First-principles data

We ran HSE03 on strontium gold indium germanide (SrAuIn2Ge) [I4mm, tetragonal] and found that its computed band gap is 0.00 eV.
We ran MACE-MPA-0 (machine-learned potential) on Ru2PtAl3 intermetallic [P2/m, monoclinic] and found that its volume is 13.7 Å³ per atom.
When MnAsS4 [C2/m] is calculated with r²SCAN, the density of states within about 0.2 eV of the Fermi level is 0.163 states/eV per atom, the spin polarisation near the Fermi level is -9.90 % and the largest spin moment on one atom is 2.803 μB.
We ran PBEsol on niobium cobalt aluminum silicide (Nb3CoAl3Si2) [P-62m, hexagonal] and found that its resistivity at 300 K is 44.5 μΩ cm.
When Au2ZnSiSe2S2 [C2, monoclinic] (at the lattice parameters of Ag2ZnSiSe2S2) is calculated with DSH, the computed smallest direct gap is 2.501 eV.
When titanium ruthenium silicide (Ti2RuSi2) [Immm, orthorhombic] ((001) biaxial strain, ε = +0.8%) is calculated with PBEsol, the volume is 14.6 Å³ per atom.
When W2Al intermetallic [I4/mcm, tetragonal] is calculated with mBEEF, the volume is 14.9 Å³ per atom.
We ran PBEsol on CoPd5GeSi2 [Amm2, orthorhombic] (remark: without LO-TO splitting) and found that its top optical phonon is 382 cm⁻¹.
When cesium iodide (CsI2) [C2/m, monoclinic] is calculated with WC, the computed smallest direct gap is 1.707 eV.
When TaPd6In [P4/mmm] is calculated with r²SCAN, the density of states within about 0.2 eV of the Fermi level is 0.138 states/eV per atom.
We ran DD-RSH-CAM on Mg2NCl [P63/mmc] and found that its computed band gap is 4.33 eV.
We ran GAM on ZrGeO4 [Cmmm] (+3% biaxial strain in the (001) plane, other dimensions held) (remark: doubtful) and found that its mean electronic relative permittivity is 5.060 and its long-wavelength refractive index (mean over directions) is 2.249.
We ran vdW-DF2 on CdSc2SeTe3 [P1] and found that its transverse speed of sound in a polycrystal is 1.393 km/s and its elastic Debye temperature is 137.7 K.
When manganese distannide [Pnnm, orthorhombic] is calculated with HSE06 (remark: not the ground state; doubtful: it relaxed to a cell whose proportions differ from the given one's by over 8%), the computed band gap is 0.00 eV.
We ran PBEsol on Pt3Pd [Pm-3m] and found that its bulk modulus is 268 GPa.
We ran r²SCAN on Ni2P [P-62m] and found that its energy of formation is -0.49 eV per atom. Experimentally, it has a formation enthalpy of -44.17 kcal/mol, or -0.6385 eV/atom (298 K).